full-Heusler ScPd2Pb | GGA-PBEsol | near-Fermi-level density of states (DOS, window half-width ≈ 0.2 eV) 0.482 states/eV per atom | mean magnitude of the group velocity on the Fermi surface 5.382 10⁵ m/s
Rh3BSn(100) surface (I4/mcm), 8.6 Å film | GGA-PBEsol | near-Fermi-level density of states (DOS, window half-width ≈ 0.2 eV) 0.477 states/eV per atom
Ti6TaCo5 (Immm), (001) surface, 6.3 Å film | r²SCAN (remark: doubtful) | near-Fermi-level density of states (DOS, window half-width ≈ 0.2 eV) 0.905 states/eV per atom | spin polarization near the Fermi level -22.07 % | highest spin moment of any atom 1.363 μB
CaAlF6 (Fm-3m), (001) surface, 12.1 Å film | WC | near-Fermi-level density of states (DOS, window half-width ≈ 0.2 eV) 1.527 states/eV per atom